Calculated properties

Q: What does r2SCAN+rVV10 give for La2CuSbSe4S in Pnma?
A: The E_form is -1.42 eV per atom.

Q: What does DD-r2SCANH give for Sc2O3 in C2/m?
A: The computed Eg is 6.53 eV.
In experiments on Sc2O3 (cubic, Ia-3), the band gap is 6.0 eV.